formula & system & theory & Bader atomic charge of the Ru atom taking part in the reaction, at the transition state [e] & Bader atomic charge of the C atom taking part in the reaction, at the transition state [e] & Bader atomic charge of the H atom taking part in the reaction, at the transition state [e] \\
\hline
bare Ru(0001) & reaction HfCp(NMe2)3 → C11H22HfN3* + H* (by C-H scission; HfCp(NMe2)3 = (cyclopentadienyl)tris(dimethylamido)hafnium) at a full inhibitor layer of hexafluoroacetylacetone (enol) (bound by Hhfac → C5HO2F6* + ½ H2; 2.5 per nm²), less one molecule per cell,, 1.57 nm² cell & r²SCAN+rVV10 & 0.06 & 0.47 & -0.14 \\